First-principles data

Within r2SCAN+rVV10, a neutral C interstitial in Ti2AlSn (P4/mmm) (32-atom cell, from the pure elements) is found to have a defect formation energy of -0.61 eV. A neutral carbon vacancy defect (next to 6 W) in trigonal AlWNbC (P-3m1, #164) (32-atom cell, from the pure elements) was studied in PET-OMat-S (machine-learned potential), where its defect formation energy equals -0.14 eV. A neutral oxygen interstitial in orthorhombic FrHO (Cmc21, #36) (36-atom cell, from the pure elements) was studied in HSE06 (remark: doubtful: it includes the strain energy of another functional's geometry), where its defect formation energy equals 2.77 eV. Within SG4, a neutral arsenic vacancy defect (site 2 of 2) in monoclinic Nb5TaAs2P4 (Cm, #8) (36-atom cell, from the pure elements) (remark: doubtful: it includes the strain energy of another functional's geometry) is found to have a defect formation energy of 4.32 eV. A neutral Ca vacancy in BaCaMg (I4mm) (27-atom cell, from the pure elements) was studied in r²SCAN, where its defect formation energy equals 1.17 eV. Within r2SCAN+SOC, a neutral Te vacancy in Y10In3Te3 (P-62m) (32-atom cell, from the pure elements) (remark: doubtful: it includes the strain energy of another functional's geometry) is found to have a defect formation energy of 4.31 eV. Within PBEsol+D3(BJ), a neutral interstitial oxygen atom in tetragonal Pb2CsF5 (I4/mmm, #139) (32-atom cell, from the pure elements) (remark: doubtful: it includes the strain energy of another functional's geometry) is found to have a defect formation energy of 1.02 eV. A neutral P interstitial in RbNa2Cu3P2 (R-3m) (32-atom cell, from the pure elements) was studied in LDA (remark: doubtful: it includes the strain energy of another functional's geometry), where its defect formation energy equals 1.46 eV.